First-principles data

At the r²SCAN level, intermetallic Sc4MgPd5 in P4/mmm, No. 123 shows a perceptual lightness L* of 75, a CIE 1976 a* coordinate of 3, a b* coordinate in CIELAB colour space of 24 and a C* (CIELAB color) of 24. At the r²SCAN level, Sr21In8Pb7 in Fm-3m shows a mean atomic volume of 37.6 Å3/atom. According to HSE06, KSbO3-type La3Ir3O11 has a calculated E_g (one spin channel) of 0.88 eV. At the r²SCAN level, Pt2Cu3Zn8 in C2/m shows a perceptual lightness L* of 83, a CIE 1976 a* coordinate of 5, a b* coordinate in CIELAB colour space of 11 and a C* (CIELAB color) of 12.